{"formula": "tungsten dioxide", "sg": "#141", "xc": "HSE06", "remark": "doubtful: it includes the strain energy of another functional's geometry", "ΔE relative to the rutile structure [meV atom⁻¹]": 140.4}